Calculated properties

| Crystal | Space group | Case | Theory | Remark | Result |
|---|---|---|---|---|---|
| tetragonal HoCo₂Si₂ | I4/mmm | (101)-oriented surface, outermost layer Ho, subsurface Co | r²SCAN | - | WF 2.67 eV |
| HfZrO4 | Pc | Sc on Hf's site next to Y on Hf's site, an ordered alloy | HSE | the host may rearrange around Sc_Hf–Y_Hf(+1) | net magnetic moment of the defect with charge +1 1 μB |
| tetragonal SrMgSbF | P4/nmm | (101)-oriented surface, outermost layer Sr, subsurface MgF, from the bulk band edges | HSE | - | VBM depth below vacuum 3.39 eV |
| triclinic AgZn₃InS₅ | P1 | F dopant on a S site, Wyckoff position 1a at (0.39, 0.02, 0.99), chemical potentials most favourable to the defect | r²SCAN with HSE06 band edges | further charges may be stable | defect formation enthalpy with the Fermi energy at midgap 1.25 eV |
| Ba2Al6O11 | Pnnm | (010) surface, ending in 2 Al over O, from the bulk band edges | HSE | - | CBM depth below vacuum 1.52 eV |
| tetragonal MgRu₂O₆ | P4₂/mnm | - | r²SCAN | - | theoretical smallest direct gap 0.35 eV |
| orthorhombic Mg₂GeO₄ | Pnma | N dopant on an O site, direct coordinates 0.41 0.25 0.29, Wyckoff symbol 4c | r²SCAN with HSE06 band edges | - | emission bandwidth at 300 K for hole capture by a center of charge -1 0.68 eV |
| trigonal CaMg₂As₂ | P-3m1 | La dopant on a Ca site, optimal growth conditions for forming the defect | r²SCAN with HSE06 band edges | - | formation energy (charge +1, Fermi level at VBM) -1.29 eV; formation energy (charge 0, Fermi level at VBM) 0.59 eV |
| orthorhombic Ca₂PO₃N | Pnma | (100)-oriented surface, outermost layer O, subsurface Ca | r²SCAN | - | out-of-plane displacement of outer oxygen atoms (positive away from the slab centre) -0.09 angstrom |
| Cd2ZnS3 | Imm2 | N on S's site, site 2b at 0 0.5 0.72, in the growth that favours it most | r²SCAN with HSE06 band edges | - | formation energy (charge +3, Fermi level at VBM) 3.21 eV; formation energy (charge +2, Fermi level at VBM) 2.88 eV; formation energy (charge 0, Fermi level at VBM) 3.44 eV; formation energy (charge -1, Fermi level at VBM) 3.90 eV |
| monoclinic PdAu₄ | C2/m | (201)-oriented surface, outermost layer PdAu₄, subsurface PdAu₄ | r²SCAN | - | direction-averaged surface stress (tensile positive) 2.6 N/m |
| clinopyroxene CaZnGe₂O₆ | - | Al dopant on a Zn site, optimal growth conditions for forming the defect | r²SCAN with HSE06 band edges | further charges may be stable | formation energy (charge +1, Fermi level at VBM) -2.80 eV |